Computed values

monoclinic scandium gallium oxide ScGa₃O₆ [Cm]
functional: DFT (PBEsol)
remark: doubtful
density: 5.490 g/cm³
lattice constant a: 11.14 Å
lattice constant c: 6.469 Å
β of the conventional cell: 105.8 °